Calculated properties

crystal	space group	system	method	result
monoclinic KBaFe<sub>3</sub>O<sub>6</sub>	P2<sub>1</sub>, no. 4	-	r2SCAN+U	shear modulus 28 GPa; Young's modulus E 74 GPa
Sc3CrN	P-1	-	PBEsol	highest magnetic moment on any atom 2.48 μ_B; magnetization 0.00 T; abs((N_↑ − N_↓)/(N_↑ + N_↓)) at E<sub>F</sub> 0.00 %; ferromagnetic stabilization energy relative to the lowest competing magnetic order -63 meV per magnetic atom
(10-12) hexagonal HfNbMn<sub>3</sub>Zn surface	P6<sub>3</sub>mc, no. 186	-	r2SCAN	surface energy γ 2.25 J/m^2
triclinic V<sub>2</sub>Si<sub>2</sub>O<sub>7</sub>	P-1, no. 2	double counting: following, bands: pbesol, kelvin: 600	PBEsol+DMFT at 600 K, paramagnetic	calculated energy gap of the paramagnetic state from dynamical mean-field theory 1.5 eV; max. long-lived local moment m<sub>z</sub> (DMFT, PM phase) 1.98 μ_B; maximum DMFT instantaneous local moment √⟨m_z²⟩ 2.15 μ_B